According to MACE-MPA-0 (machine-learned potential), Ag9InSnBi (#38) (under uniaxial strain of +1.5% in the [100] direction) has an energy relative to the unstrained cell of 0.399 meV/atom and a uniaxial stress, positive in tension of 0.440 GPa.

According to PET-OMAD-S (machine-learned potential), a free-standing 2D crystal of ordered W0.5Mo0.5STe (biaxial in-plane strain ε = +2.4%) has an energy relative to the unstrained cell of 12.90 meV/atom and a mean in-plane stress, positive in tension of 2.607 N/m.

According to SevenNet-0 (machine-learned potential), LiVAsO5 (#62) (under uniaxial strain of -0.75% in the [100] direction) has an energy relative to the unstrained cell of 0.102 meV/atom and a uniaxial stress, positive in tension of -0.382 GPa.

At the DFT (PBEsol) level, ordered Sc0.6Al0.4N (#166) (uniaxial ε_[0001] = -1.5%, ε⊥ = 0) shows an energy relative to the unstrained cell of 3.755 meV/atom and a uniaxial stress, positive in tension of -7.722 GPa.

According to DFT (PBE), ordered Sn0.75Si0.25O2 (#148) (biaxial ε∥ = -3%, (10-10) plane) (remark: doubtful) has an energy relative to the unstrained cell of 27.16 meV/atom.

According to PET-OMat-S (machine-learned potential), NiTeSe (#156) (under uniaxial strain of +2% in the [0001] direction) has an energy relative to the unstrained cell of 1.328 meV/atom and a uniaxial stress, positive in tension of 0.975 GPa.

According to MACE-MPA-0 (machine-learned potential), ordered BaHg0.5Zn0.5O2 (#123) (+2% biaxial strain in (001), no Poisson relaxation) has an energy relative to the unstrained cell of 6.861 meV/atom and a mean in-plane stress, positive in tension of 2.697 GPa.

At the r2SCAN+rVV10 level, SnSSe (#12) (uniaxial ε_[010] = +1%, ε⊥ = 0) (remark: doubtful: it includes the strain energy of another functional's geometry) shows an energy relative to the unstrained cell of 0.851 meV/atom.

At the r2SCAN meta-GGA level, ordered Cd0.5Hg0.5S0.5Te0.5 (#25) (biaxial ε∥ = +2%, (001) plane) shows an energy relative to the unstrained cell of 2.869 meV/atom and a mean in-plane stress, positive in tension of 0.790 GPa.

According to SevenNet-l3i5 (machine-learned potential), antifluorite Li2S (Fm-3m) (+3.6% biaxial strain in the (110) plane) has an energy relative to the unstrained cell of 9.922 meV/atom and a mean in-plane stress, positive in tension of 2.641 GPa.

At the DFT (PBEsol) level, Li2GaAlO4 (C2/m) (-1.5% biaxial strain in the (010) plane) shows an energy relative to the unstrained cell of 4.251 meV/atom and a mean in-plane stress, positive in tension of -5.000 GPa.

According to PET-MAD-S 1.6 (machine-learned potential), thenardite (Na2SO4) (Fddd) (+3% uniaxial strain along [100], other dimensions held) has an energy relative to the unstrained cell of 2.807 meV/atom and a uniaxial stress, positive in tension of 2.294 GPa.

According to GFN1-xTB (tight binding), CoNi2Si6 (#71) (biaxial ε∥ = -1.5%, (001) plane) has an energy relative to the unstrained cell of 2.824 meV/atom and a mean in-plane stress, positive in tension of -2.330 GPa.

According to optB88-vdW, elpasolite Cs2NaInCl6 (biaxial ε∥ = -1.6%, (001) plane) has an energy relative to the unstrained cell of 2.662 meV/atom and a mean in-plane stress, positive in tension of -0.950 GPa.

According to MACE-MPA-0 (machine-learned potential), MoSi3C4 (#156) (shear strain of +4.5% between the [11-20] and [1-100] directions) has an energy relative to the unstrained cell of 8.585 meV/atom and a shear stress of 5.566 GPa.

At the GFN1-xTB (tight binding) level, SiC (#156) (biaxial ε∥ = +1.5%, (0001) plane) shows an energy relative to the unstrained cell of 7.592 meV/atom and a mean in-plane stress, positive in tension of 7.009 GPa.